Simulation summary

Ba23Sr6ZnO30 [P1] (compare: mixture) was studied in DFT-LDA, where its volume in LDA equals 19.15 Å³ per atom and its formation energy in LDA equals -2.817 eV per atom.
Re23OsAl24Si24 [Amm2] (compare: mixture) was studied in DFT-LDA, where its volume in LDA equals 13.16 Å³ per atom and its formation energy in LDA equals -0.480 eV per atom.
Mn2InN [P6_3/mmc] (compare: mixture) was studied in DFT-LDA, where its volume in LDA equals 11.42 Å³ per atom, its formation energy in LDA equals -0.277 eV per atom and its largest moment on an atom in LDA equals 0.00 μB.
Within DFT-LDA, TaRu3C [Pm-3m] (compare: mixture) is found to have a volume in LDA of 12.64 Å³ per atom and a formation energy in LDA of -0.089 eV per atom.
Within DFT-LDA, Zn14AuHf13O42 [P1] (compare: mixture) is found to have a volume in LDA of 11.12 Å³ per atom, a formation energy in LDA of -2.734 eV per atom and a largest moment on an atom in LDA of 0.32 μB.
Ba3In2N4 [C2/c] (compare: mixture) was studied in DFT-LDA, where its volume in LDA equals 18.96 Å³ per atom and its formation energy in LDA equals -0.537 eV per atom.
Within DFT-LDA, ordered SrTe0.4S0.6 [R-3m] (compare: mixture) is found to have a volume in LDA of 29.08 Å³ per atom and a formation energy in LDA of -2.041 eV per atom.
Within DFT-LDA, SrNi7Al8 [R3m] (compare: mixture) is found to have a volume in LDA of 13.78 Å³ per atom and a formation energy in LDA of -0.603 eV per atom.